r2SCAN+rVV10 gives CdZnCl4 (cadmium zinc chloride) (#12) a valence band DOS mass of 10 m0, a 300 K effective density of valence-band states NV of 8.1e+20 per cm³ and a splitting of the top two valence bands of 0.00 eV. r²SCAN predicts that the Pt-Zn-Al compound Pt6Zn8Al (#148) has an E_form of -0.54 eV atom⁻¹.